Simulation summary

Calculations on Cu5Co3 (Im-3m) with DFT-LDA yield a mean density of states in a window of roughly ±0.2 eV centred on E_F of 1.030 states/eV per atom, a spin polarisation in the vicinity of the Fermi level of -72.71 % and a maximum site-projected spin moment of 1.162 Bohr magnetons.
Calculations on spinel V3O4 (+2.4% biaxial strain parallel to (001)) with GGA-PBEsol yield a net magnetic moment μ of 0.94 μ_B/atom.
Calculations on LiCo6P4 (P-6m2) (-3% biaxial strain in the (11-20) plane, other dimensions held) with PET-OMAD-S (machine-learned potential) yield a strain energy E_s of 31.73 meV/atom and a half-trace of the in-plane stress tensor (compression negative) of -16.89 GPa.
Experiment gives LiBiO3 (Pccn) an optical gap of 1.7 eV (diffuse reflectance). Calculations on LiBiO3 (R-3) with HSE06@PBE yield a calculated E_gap of 2.45 eV.
Calculations on Hf3Zr4C2N5 (I4mm) with PET-MAD-S 1.6 (machine-learned potential) yield a mean atomic volume of 12.2 Å³/atom.
Calculations on corundum-type In2O3 (R-3c) ((11-20)-plane biaxial strain: +2%, cell clamped out of plane) with GGA-PBEsol yield an average nearest-neighbor distance ⟨d_NN⟩ of 2.156 Å, a d_min(In–first shell) of 2.153 Å and a longest In–X distance (X = first-shell neighbor) of 2.298 Å.
Calculations on MnFe3Ni12 (P4/mmm) (+0.8% biaxial strain parallel to (001)) with GGA-PBEsol yield a mean density of states in a window of roughly ±0.4 eV centred on E_F of 0.843 states/eV per atom, a spin polarisation in the vicinity of the Fermi level of -39.04 %, a maximum site-projected spin moment of 3.156 Bohr magnetons, a strain energy E_s of 1.193 meV/atom and a half-trace of the in-plane stress tensor (compression negative) of 2.227 GPa.
With GGA-PBEsol, we obtain for Co4HfZrSi4 (C2/m) a d_min(Hf–first shell) of 2.866 Å and a longest Hf–X distance (X = first-shell neighbor) of 3.030 Å.